Simulation summary

Ir2V (space group P-3m1) by r²SCAN → atomic volume 14 Å^3/atom
Ca3O12PbTi4 (space group Pm) by HSE → theoretical VBM–CBM gap 3.0 eV
Si4V5 (100) surface (space group Pnma) by r²SCAN → electron work function 4.2 eV
Ag3AsS4 (110) surface (space group Pmn2_1) by r²SCAN → E_surf 0.2 J/m^2